| compound | space group | case | method | remark | result |
|---|---|---|---|---|---|
| Pb2CGe | P-4m2 | - | r²SCAN | - | atomic volume 25 Å³ per atom |
| tetragonal ordered ZnS0.8Se0.2 | I-4m2 | -1.2% (001) biaxial strain | PET-OMat-S (machine-learned potential) | - | atomic volume 21 Å³ per atom |
| Ti3C2 MXene | P63/mmc | under 8 GPa pressure | PW91 | - | calculated energy band gap 0.0 eV |
| trigonal GaInAsBi | P3m1 | - | DFT-LDA | without LO-TO splitting | highest phonon wavenumber at q = 0 (without LO–TO splitting) 240 cm-1 |
| trigonal ZnCdMgTe3 | P3m1 | -0.5% (0001) biaxial strain | GGA-PBE | - | CBM effective mass 0.10 m_0 |
| trigonal Bi2Se | P-3m1 | - | r2SCAN+D4 | doubtful | DOS near EF (about ±0.4 eV) 0.449 states/eV per atom |
| Fe2PdNi | P4/mmm | -1.5% biaxial strain in the (001) plane | GGA-PBEsol | - | cell length a 3.561 angstrom; lattice parameter c 3.730 angstrom; calculated density 9.719 g cm⁻³; average nearest-neighbor distance 2.518 angstrom; shortest center-to-vertex distance in the Fe coordination polyhedron 2.518 angstrom; maximum first-shell bond length around iron 2.578 angstrom |
| hexagonal InBN2 | P-6m2 | - | rev-vdW-DF2 | - | atomic volume 14 Å³ per atom |
| A-type Y2O3 | P-3m1 | at the lattice parameters of Gd2O3 | GGA-PBEsol | - | average nearest-neighbor distance 2.295 angstrom; average distance from the Y site to its 7 nearest neighbors 2.393 angstrom |
| rhombohedral Zr3Ge3N8 | R3 | +1.6% (0001) biaxial strain | GGA-PBE | - | atomic volume 14 Å³ per atom |
| CoAu2Ag | Pmm2 | +1.5% biaxial strain in the (001) plane, other dimensions held | GGA-PBE | - | total magnetic moment per atom 0.4 μB/atom |
| orthorhombic AuAgS | Cmcm | - | WC | doubtful: the gap is so narrow that the bands may be inverted | harmonic mean of the directional hole effective masses 0.080 m_0 |
| hexagonal GaInSSe | P-6m2 | - | r2SCAN+D4 | - | harmonic mean of the directional hole effective masses 0.475 m_0 |
| hexagonal ordered W0.75Mo0.25Se2 | P-6m2 | - | rVV10 | - | bulk modulus K 51 GPa |
| rhombohedral Hg2Cd2S3Se | R3m | - | MACE-MPA-0 (machine-learned potential) | - | elastic stiffness c44 11.88 GPa; Poisson's ratio νH in the Hill approximation 0.360; polycrystalline longitudinal sound velocity 3.304 km/s; transverse acoustic velocity vT in polycrystalline form 1.545 km/s; ΘD (elastic) 171.2 K |
| orthorhombic Ga2In2SeTe3 | Fmm2 | -1.5% (100) biaxial strain | RPBE | doubtful: the gap is so narrow that the bands may be inverted | harmonic mean of the directional hole effective masses 0.359 m_0 |